Relaxed structures from a DFT study of these cases:
- Ir in place of one Co atom in the top plane of the ferromagnetic Co(0001) surface
- Ir in place of one Co atom 1.9 Å below the ferromagnetic Co(0001) surface
- Ir in place of one Co atom 4.0 Å below the ferromagnetic Co(0001) surface

They can include metastable forms, forms that only their symmetry keeps from distorting, and reference structures, such as a clean host or a free molecule. Many lattices were held, and may come from another functional. Learned potentials proposed many of the starting structures, and made any amorphous part.

A slab (53 Co and 1 Ir atoms, net moment 85 μB), relaxed in rev-vdW-DF2 with the first 18 atoms held:
54
Lattice="7.4199 0 0 -3.7099 6.4258 0 0 0 23.5" pbc="T T F"
Co 0 1.428 5.5
Co 2.473 1.428 5.5
Co 4.947 1.428 5.5
Co -1.237 3.57 5.5
Co 1.237 3.57 5.5
Co 3.71 3.57 5.5
Co -2.473 5.712 5.5
Co 0 5.712 5.5
Co 2.473 5.712 5.5
Co 1.237 0.714 7.497
Co 3.71 0.714 7.497
Co 6.183 0.714 7.497
Co 0 2.856 7.497
Co 2.473 2.856 7.497
Co 4.947 2.856 7.497
Co -1.237 4.998 7.497
Co 1.237 4.998 7.497
Co 3.71 4.998 7.497
Co 0 1.428 9.515
Co 2.473 1.429 9.515
Co 4.946 1.428 9.515
Co -1.237 3.57 9.515
Co 1.237 3.57 9.515
Co 3.709 3.569 9.515
Co -2.473 5.712 9.515
Co 0 5.712 9.515
Co 2.473 5.712 9.515
Co 1.237 0.714 11.49
Co 3.709 0.714 11.49
Co 6.183 0.714 11.489
Co 0 2.856 11.49
Co 2.473 2.856 11.493
Co 4.946 2.856 11.49
Co -1.237 4.998 11.492
Co 1.237 4.997 11.49
Co 3.71 4.997 11.49
Co 0 1.428 13.514
Co 2.473 1.431 13.522
Co 4.946 1.428 13.514
Co -1.237 3.552 13.511
Co 1.239 3.568 13.522
Co 3.707 3.568 13.522
Co -2.489 5.721 13.511
Co 0.015 5.72 13.51
Co 2.473 5.711 13.514
Co 1.219 0.743 15.478
Co 3.726 0.743 15.478
Co 6.183 0.714 15.46
Co 0.017 2.827 15.478
Co 4.928 2.827 15.478
Co 2.473 2.856 15.473
Co 1.27 4.997 15.478
Co 3.675 4.997 15.478
Ir -1.237 4.998 15.559

A slab (53 Co and 1 Ir atoms, net moment 84.9 μB), relaxed in rev-vdW-DF2 with the first 18 atoms held:
54
Lattice="7.4199 0 0 -3.7099 6.4258 0 0 0 23.5" pbc="T T F"
Co 0 1.428 5.5
Co 2.473 1.428 5.5
Co 4.947 1.428 5.5
Co -1.237 3.57 5.5
Co 1.237 3.57 5.5
Co 3.71 3.57 5.5
Co -2.473 5.712 5.5
Co 0 5.712 5.5
Co 2.473 5.712 5.5
Co 1.237 0.714 7.497
Co 3.71 0.714 7.497
Co 6.183 0.714 7.497
Co 0 2.856 7.497
Co 2.473 2.856 7.497
Co 4.947 2.856 7.497
Co -1.237 4.998 7.497
Co 1.237 4.998 7.497
Co 3.71 4.998 7.497
Co 0 1.428 9.517
Co 2.477 1.43 9.514
Co 4.943 1.43 9.514
Co -1.24 3.571 9.514
Co 1.24 3.571 9.514
Co 3.71 3.57 9.526
Co -2.474 5.708 9.514
Co 0 5.712 9.517
Co 2.474 5.708 9.514
Co 1.255 0.703 11.476
Co 3.71 0.713 11.497
Co 6.165 0.703 11.476
Co 0 2.877 11.476
Co 2.474 2.856 11.503
Co 4.946 2.856 11.503
Co -1.236 4.998 11.497
Co 1.236 4.998 11.497
Co 3.71 4.997 11.503
Ir 0 1.427 13.545
Co 2.508 1.424 13.545
Co 4.912 1.424 13.545
Co -1.251 3.6 13.545
Co 1.251 3.6 13.545
Co 3.71 3.569 13.537
Co -2.454 5.683 13.545
Co 0 5.711 13.54
Co 2.454 5.683 13.545
Co 1.27 0.694 15.548
Co 3.71 0.708 15.501
Co 6.15 0.694 15.548
Co 0 2.894 15.549
Co 2.478 2.858 15.493
Co 4.942 2.858 15.493
Co -1.233 4.999 15.501
Co 1.233 4.999 15.501
Co 3.71 4.991 15.493

A slab (53 Co and 1 Ir atoms, net moment 84.8 μB), relaxed in rev-vdW-DF2 with the first 18 atoms held:
54
Lattice="7.4199 0 0 -3.7099 6.4258 0 0 0 23.5" pbc="T T F"
Co 0 1.428 5.5
Co 2.473 1.428 5.5
Co 4.947 1.428 5.5
Co -1.237 3.57 5.5
Co 1.237 3.57 5.5
Co 3.71 3.57 5.5
Co -2.473 5.712 5.5
Co 0 5.712 5.5
Co 2.473 5.712 5.5
Co 1.237 0.714 7.497
Co 3.71 0.714 7.497
Co 6.183 0.714 7.497
Co 0 2.856 7.497
Co 2.473 2.856 7.497
Co 4.947 2.856 7.497
Co -1.237 4.998 7.497
Co 1.237 4.998 7.497
Co 3.71 4.998 7.497
Co -0.001 1.427 9.523
Co 2.474 1.432 9.527
Co 4.948 1.427 9.523
Co -1.236 3.545 9.495
Co 1.24 3.568 9.527
Co 3.707 3.568 9.527
Co -2.494 5.724 9.495
Co 0.022 5.724 9.495
Co 2.474 5.713 9.523
Co 1.217 0.742 11.517
Co 3.731 0.742 11.517
Co 6.184 0.714 11.518
Co 0.015 2.823 11.517
Co 4.932 2.824 11.517
Co 2.474 2.856 11.517
Ir -1.235 4.997 11.529
Co 1.273 5.001 11.517
Co 3.676 5.001 11.517
Co 0 1.427 13.565
Co 2.474 1.428 13.556
Co 4.947 1.428 13.565
Co -1.236 3.547 13.592
Co 1.237 3.57 13.556
Co 3.71 3.57 13.556
Co -2.492 5.723 13.592
Co 0.02 5.723 13.592
Co 2.474 5.712 13.565
Co 1.237 0.718 15.516
Co 3.709 0.719 15.516
Co 6.184 0.714 15.512
Co 0.005 2.854 15.516
Co 2.473 2.856 15.493
Co 4.942 2.854 15.516
Co -1.236 4.998 15.52
Co 1.241 4.995 15.516
Co 3.707 4.995 15.516
